TiN(001)/a-HfO2/TiN(001) stack with 5.2 extra O atoms per nm², Hf atom (bonded to 6 O at 1.96 to 2.54 Å; 2.6 Å from the defect's centre; 5.5 Å into the amorphous HfO2 from the electrode's outer plane) at an O vacancy (4.2 Å into the amorphous HfO2 from the electrode's outer plane) in a stack by PBEsol ΔSCF on r2SCAN geometries (remark: atoms' shifts narrowly missed their lab check; one small model of the interface; the stack has a lower, rebuilt form; includes a wider rearrangement of the stack; atoms move off their sites; the defect has rebonded away from its first site; the shift's zero is unsure by a few tenths of an eV; the frozen core made Hf's shifts 21% too large in test molecules) => core-level Hf 4f binding-energy shift (relative to the mean line 3 to 5.5 Å from the metal in the amorphous HfO2 without the defect) 0.19 eV, initial-state part of the Hf 4f shift (relative to the mean line 3 to 5.5 Å from the metal in the amorphous HfO2 without the defect) 0.21 eV, final-state (screening) part of the Hf 4f shift (relative to the mean line 3 to 5.5 Å from the metal in the amorphous HfO2 without the defect) -0.02 eV
HfO2 on SiO2 (both amorphous), Hf atom (bonded to 6 O at 1.94 to 2.27 Å; 3.5 Å from the defect's centre; 1.2 Å into the amorphous HfO2 from the interface) at interstitial H (charge +1; 4.6 Å into the amorphous HfO2 from the interface) in a stack by HSE06 ΔSCF (remark: atoms' shifts narrowly missed their lab check; one small model of the interface; the frozen core made Hf's shifts 21% too large in test molecules) => core-level Hf 4f binding-energy shift (relative to the same atom without the defect) 0.28 eV
monoclinic hafnium oxide (space group P2_1/c), lead atom occupying a hafnium lattice site (Pb_Hf), charge -2, atom: Hf with 7 O at 1.95 to 2.26 Å, 4.0 Å from the defect by PBEsol ΔSCF on r2SCAN geometries (remark: such values missed their lab check, which had only other elements; the frozen core may make Hf's shifts 10 to 20% too large) => core-level Hf 4f binding-energy shift (relative to the perfect crystal) -0.60 eV
ordered Hf0.5Zr0.5O2 (space group Pc), interstitial nitrogen atom (N_i), polar orthorhombic phase, Hf and Zr in alternate (001) planes, charge +1, atom: Hf with 6 O at 2.06 to 2.24 Å and 1 N at 2.17 Å, 2.2 Å from the defect by r2SCAN ΔSCF (remark: such values missed their lab check, which had only other elements; the frozen core may make Hf's shifts 10 to 20% too large) => core-level Hf 4f binding-energy shift (relative to the perfect crystal) -0.12 eV, initial-state part of the Hf 4f shift (relative to the perfect crystal) -0.08 eV, final-state (screening) part of the Hf 4f shift (relative to the perfect crystal) -0.04 eV
orthorhombic-phase (100) Hf0.5Zr0.5O2 on top of a-SiO2, Hf atom (bonded to 6 O at 2.04 to 2.22 Å; 2.2 Å from the defect's centre; 1.5 Å into the orthorhombic Hf0.5Zr0.5O2 from the interface) at an O vacancy (charge +2; 0.4 Å into the orthorhombic Hf0.5Zr0.5O2 from the interface) in a stack by HSE06 ΔSCF (remark: atoms' shifts narrowly missed their lab check; one small model of the interface; the alloy is an ordered stand-in; atoms move off their sites; the frozen core made Hf's shifts 21% too large in test molecules) => core-level Hf 4f binding-energy shift (relative to the mean line inside the orthorhombic Hf0.5Zr0.5O2 without the defect) 0.97 eV
HfO2 on Al2O3 (both amorphous), Hf atom (bonded to 5 O at 1.99 to 2.12 Å; 2.4 Å from the defect's centre; 0.4 Å into the amorphous HfO2 from the interface) at an O vacancy (charge 0; 1.9 Å into the amorphous Al2O3 from the interface) in a stack by r2SCAN ΔSCF on HSE06 geometries (remark: atoms' shifts narrowly missed their lab check; one small model of the interface; the frozen core made Hf's shifts 21% too large in test molecules) => core-level Hf 4f binding-energy shift (relative to the mean line inside the amorphous HfO2 without the defect) -0.27 eV